DFT results

Crystal; Symmetry; System; Functional; Result
Sc2WO6; P-31m; -; r2SCAN meta-GGA; volume 11.3 Å³/atom
Mn3RhB; Pm-3m; -; r2SCAN meta-GGA; formation energy -0.01 eV per atom
SnWO3; P-1; ISPIN = 1; r2SCAN+rVV10; volume 15.3 Å³/atom
ordered Ta0.5Nb0.5Sb; C2/m; -; r2SCAN+rVV10; formation energy -0.21 eV per atom